With transition-state theory on RPBE, we obtain for a single Mg adatom at a close-packed step of Ni(100) (remark: the same calculation in r2SCAN+rVV10 missed its lab check on barriers; the prefactor is assumed, and may be tenfold off) a rate per path of descending the step by exchange (25 °C) of 0.0021 s⁻¹, a rate per path of descending the step by exchange (100 °C) of 2.5 s⁻¹, a rate per path of descending the step by exchange (250 °C) of 8100 s⁻¹ and a rate per path of descending the step by exchange (400 °C) of 710000 s⁻¹. Calculations on isolated Ti(ads) at step B (triangular microfacet) of Cu(111) with transition-state theory on r2SCAN+rVV10 (remark: this method missed its lab check on barriers; the prefactor is assumed, and may be tenfold off) yield a rate per path of descending the step by exchange (25 °C) of 4.8e+08 s⁻¹, a rate per path of descending the step by exchange (100 °C) of 2.5e+09 s⁻¹, a rate per path of descending the step by exchange (250 °C) of 1.7e+10 s⁻¹ and a rate per path of descending the step by exchange (400 °C) of 4.7e+10 s⁻¹.